{"compound": "BaHgSe2", "space_group": "Pmc21", "method": "r2SCAN+rVV10", "cohesive energy [eV per atom]": 3.46}
{"compound": "calcite-type magnesium carbonate", "method": "PBE0", "electronic permittivity": 2.61}